Calculated properties

We ran mBEEF on HfYB4 (space group Pmmm) and found that its formation energy is -0.77 eV per atom. When tetragonal MgHg2ZnSe4 (space group P-42m, no. 111) is calculated with HSEsol, the calculated smallest direct gap is 1.159 eV and the hole mass (harmonic mean over directions) is 0.222 m_e. We ran DFT-HSE06 on tetragonal Hf2CrIn (space group P4/mmm, no. 123) and found that its elastic Debye temperature is 246.2 K. When HfZrRu2Sb2 (space group P-4m2) is calculated with HSEsol, the bulk modulus is 165 GPa.